Calculated properties

- Cu5AgSi (space group P4/mmm, no. 123): r2SCAN+SOC average DOS within approximately ±0.2 eV of the Fermi level 0.303 states/eV per atom